Calculated properties

We ran r2SCAN on ordered CdTe0.75Se0.25 [P-43m, No. 215] (under biaxial strain of -0.8% in the (001) plane) and found that its theoretical band gap is 1.0 eV. When CdCuNaS2 [P3m1, No. 156] (at p = 1.5 GPa) is calculated with r²SCAN+rVV10, the mean electron effective mass is 0.18 electron masses. We ran rVV10 on GeI3F [Pnma] (at 4.5 GPa) and found that its theoretical smallest direct gap is 1.103 eV. We ran SevenNet-0 (machine-learned potential) on Tl2PdNaF6 [I4/mmm, No. 139] and found that its volume is 16 Å³ per atom. We ran r2SCAN on TiSi2-type TiGe2 (under biaxial strain of +1% in the (010) plane) and found that its longest distance from Ge to its first shell of neighbours is 2.933 Å and its strain normal to the (010) plane is -0.270 %. We ran r²SCAN+SOC on InZr4Lu [Cmmm, No. 65] and found that its volume is 24 Å³ per atom. When Al5Co2Ti [I4/mmm, No. 139] is calculated with r2SCAN, the volume is 14 Å³ per atom. When AgRu2Co [P4/mmm, No. 123] is calculated with PET-OMat-S (machine-learned potential), the formation energy is 0.4 eV per atom. When Al2Ga6Se5S3 [P3m1, No. 156] is calculated with PET-MAD-S 1.6+D3(BJ) (machine-learned potential), the bulk modulus is 36 GPa. We ran PBEsol on Pt2RhCoAl4 [Cmmm] and found that its density of states within about 0.2 eV of the Fermi level is 0.317 states/eV per atom, its shear modulus (Hill average) is 94.39 GPa, its Young's modulus (Hill average) is 245.2 GPa, its Poisson's ratio (Hill average) is 0.299, its longitudinal speed of sound in a polycrystal is 5.654 km/s and its transverse speed of sound in a polycrystal is 3.028 km/s. When CuZn7 [Fmmm, No. 69] is calculated with HSE12, the density of states within about 0.2 eV of the Fermi level is 0.237 states/eV per atom. When SnSrS3 [Pm-3m, No. 221] is calculated with PBEsol, the volume is 25 Å³ per atom. We ran HSE06 on Cd5MgSe4Te2 [P3m1] (+1.6% uniaxial strain along [11-20]) and found that its lattice constant a is 4.422 Å, its lattice constant c is 21.54 Å, its density is 5.210 g/cm³, its mean distance to the nearest neighbour is 2.682 Å, its shortest distance from Se to its first shell of neighbours is 2.577 Å and its longest distance from Se to its first shell of neighbours is 2.698 Å. When SbAlCl6 [C2/m] (-1% biaxial strain in the (010) plane) is calculated with r²SCAN+D3(BJ), the energy relative to the unstrained cell is 0.430 meV/atom and the mean in-plane stress, positive in tension is -0.119 GPa. When Al3NiPt2 [R3m, No. 160] is calculated with r²SCAN+rVV10, the formation energy is -0.7 eV per atom. When NbWMo2Se8 [Imm2] is calculated with PET-MAD-S 1.6 (machine-learned potential) (remark: doubtful: it includes the strain energy of another functional's geometry), the formation energy is -0.8 eV per atom.